Calculated properties

- CuO₂F in C222₁, orthorhombic: r2SCAN+rVV10 DOS near EF (about ±0.2 eV) 0.146 states/eV per atom